DFT results

Sr$_{3}$InBi$_{3}$ (space group Pnma) by r2SCAN+rVV10 -> distance between the nearest indium and bismuth atoms 2.97 Å, distance between the nearest strontium and bismuth atoms 3.35 Å
MgTi$_{5}$Ir$_{6}$ (space group Immm) by r²SCAN -> distance between the nearest titanium and iridium atoms 2.63 Å, distance between the nearest magnesium and iridium atoms 2.76 Å
CH$_{4}$N$_{6}$ (space group P2$_{1}$/c) by r2SCAN+rVV10 -> distance between the nearest hydrogen and nitrogen atoms 1.02 Å, NN N–N separation 1.28 Å, distance between the nearest carbon and nitrogen atoms 1.34 Å
Ni$_{5}$Rh$_{2}$ (space group C2/c) by r²SCAN -> NN Ni–Ni separation 2.48 Å, distance between the nearest nickel and rhodium atoms 2.49 Å
Tl2RhNp3O12 (space group P1) by r2SCAN+U -> distance between the nearest rhodium and oxygen atoms 1.91 Å, distance between the nearest neptunium and oxygen atoms 1.93 Å, distance between the nearest thallium and oxygen atoms 2.71 Å
CaTiN$_{2}$ (space group Pna2$_{1}$) by r²SCAN -> distance between the nearest titanium and nitrogen atoms 1.90 Å, distance between the nearest calcium and nitrogen atoms 2.32 Å
Ca$_{2}$CrNi$_{3}$P$_{4}$ (space group P$\bar{4}$m2) by r²SCAN -> distance between the nearest nickel and phosphorus atoms 2.25 Å, distance between the nearest chromium and phosphorus atoms 2.39 Å, distance between the nearest calcium and phosphorus atoms 3.00 Å
Sc$_{3}$MnGa$_{2}$ (space group Cmmm) by r²SCAN -> distance between the nearest scandium and gallium atoms 2.82 Å, distance between the nearest scandium and manganese atoms 2.90 Å
C$_{7}$H$_{5}$FO$_{3}$ (space group P2$_{1}$/c) by r2SCAN+rVV10 -> distance between the nearest hydrogen and oxygen atoms 1.00 Å, distance between the nearest carbon and hydrogen atoms 1.08 Å, distance between the nearest carbon and oxygen atoms 1.25 Å, distance between the nearest carbon and fluorine atoms 1.34 Å, NN C–C separation 1.37 Å
Zr$_{6}$C$_{5}$N (space group C2/m) by r²SCAN -> distance between the nearest zirconium and carbon atoms 2.34 Å, distance between the nearest zirconium and nitrogen atoms 2.35 Å
Zr$_{2}$Fe$_{3}$Ni$_{4}$ (space group C2/m) by r²SCAN -> NN Fe–Fe separation 2.36 Å, NN Ni–Ni separation 2.43 Å, distance between the nearest zirconium and nickel atoms 2.70 Å
La$_{2}$InGa$_{2}$ (space group P4/mbm) by r²SCAN -> NN Ga–Ga separation 2.60 Å, distance between the nearest indium and gallium atoms 2.98 Å, distance between the nearest lanthanum and gallium atoms 3.19 Å
Ca$_{3}$LaPd$_{2}$ (space group Pmc2$_{1}$) by r²SCAN -> distance between the nearest calcium and palladium atoms 2.93 Å, distance between the nearest lanthanum and palladium atoms 3.06 Å
Rb$_{2}$BaP$_{4}$O$_{12}$ (space group I$\bar{4}$) by r²SCAN -> distance between the nearest phosphorus and oxygen atoms 1.48 Å, distance between the nearest barium and oxygen atoms 2.67 Å, distance between the nearest rubidium and oxygen atoms 2.94 Å
YMn2Al (space group Pmc21) by r²SCAN -> NN Mn–Mn separation 2.49 Å, distance between the nearest manganese and aluminum atoms 2.64 Å, distance between the nearest yttrium and manganese atoms 2.93 Å
Mg$_{3}$InAl (space group Pnma) by r²SCAN -> distance between the nearest magnesium and aluminum atoms 2.97 Å, distance between the nearest magnesium and indium atoms 3.03 Å